## Mg8Ga4TiO16 (P-1)
DFT (r2SCAN) results
K_0: 151 GPa

## Hf₄ZrN₅ (No. 166)
DFT (r2SCAN) results
ρ: 12.25 g/cc
signed distance to the hull of all other phases (positive above): 150 meV/atom
cohesive energy per atom: 7.30 eV atom⁻¹
DOS at E_F: 0.32 per eV per atom